DFT results

LaMnAgGe2 [I-4m2] by r²SCAN + spin-orbit coupling → local orbital moment on Mn for spin quantisation along the c axis 0.009 Bohr magnetons, local orbital moment on Ag for spin quantisation along the c axis 0.005 Bohr magnetons, orbital magnetic moment of manganese with spins along the a axis 0.009 Bohr magnetons